DFT results

GGA-PBE predicts that yttrium dialuminide [Fd-3m] has an atomic volume of 20.3 Å³ per atom.

PBE+D3(BJ) predicts that Mg2AsBr [R3m] (remark: without LO-TO splitting) has a maximum zone-center phonon frequency (no LO-TO splitting) of 340 cm⁻¹.

r²SCAN predicts that Li2Cu2NCl [Immm] (+1% biaxial strain in the (010) plane) has an energy relative to the unstrained structure of 0.606 meV/atom and an average in-plane stress (tensile positive) of 0.594 GPa.

PBE+D3(BJ) gives a two-dimensional crystal of Bi3Sb3SeS2Te6 (+1.6% biaxial strain in its plane) (remark: doubtful) an IP of 5.16 eV.

GGA-PBEsol predicts that Ti2NbTa2C5 [R3m] (-0.75% uniaxial strain along [0001]) has an electronic DOS in a window of about ±0.2 eV centered on the Fermi energy of 0.321 states/eV per atom, an energy relative to the unstrained structure of 0.876 meV/atom and a uniaxial stress σ (positive in tension) of -3.490 GPa.

MACE-MPA-0+D3(BJ) (machine-learned potential) predicts that Sc2Sb2Se3Te3 [Cm] (at 4.5 GPa) has an atomic volume of 25.0 Å³ per atom.

LDA predicts that Cu2SeTe [P-6m2] (+1.6% uniaxial strain along [0001], other dimensions held) has a lowest zone-centre optic mode frequency (negative when imaginary) of 95.61 cm⁻¹.

r²SCAN gives InGaTeSe [P2/m] (+1.6% uniaxial strain along [001]) a distance from selenium to the furthest atom in its first coordination sphere of 3.233 Å and an avg. transverse strain εT of -0.413 %.

LDA gives WReS4 [P21/m] an electronic DOS in a window of about ±0.4 eV centered on the Fermi energy of 0.324 states/eV per atom.

r2SCAN+rVV10 gives Al2TeSe [R3m] a calculated E_gap of 1.24 eV.

SevenNet-0 (machine-learned potential) predicts that W2Mo5N7 [P-6m2] (-1.5% biaxial strain in the (0001) plane) has an energy relative to the unstrained structure of 9.121 meV/atom and an average in-plane stress (tensile positive) of -10.03 GPa.

GGA-PBE gives CsCl-type YMg an electronic DOS in a window of about ±0.2 eV centered on the Fermi energy of 1.229 states/eV per atom and a Fermi velocity averaged over the Fermi surface of 3.330 10⁵ m/s.

GGA-PBEsol gives Hf2ZrTiN4 [P2/m] (+1% biaxial strain in the (100) plane) a cell parameter a of 5.413 Å, a b lattice parameter of 3.183 Å, a cell length c of 5.505 Å, a crystal density of 10.28 g/cm³, a mean nearest-neighbour (NN) spacing of 2.222 Å and a shortest Zr–X distance (X in the first shell) of 2.260 Å.

GGA-PBEsol gives BaFeO3 [P63/mmc] (+6.75% shear strain between [1-100] and [11-20]) an electronic DOS in a window of about ±0.2 eV centered on the Fermi energy of 0.302 states/eV per atom, a spin polarisation of the electronic states near the Fermi level of -99.97 %, a highest spin moment of any atom of 1.671 μ_B, an energy relative to the unstrained structure of 9.589 meV/atom and a shear stress τ of 3.466 GPa.

In the lab, AlN (P63mc) shows a band gap of 6.0 eV (hexagonal). r²SCAN predicts that aluminium nitride has a calculated minimum direct energy gap of 4.860 eV.

LDA gives MnPtCuNi5 [Pmmm] (remark: doubtful: it includes the strain energy of another functional's geometry) a ΔEf of 0.02 eV per atom.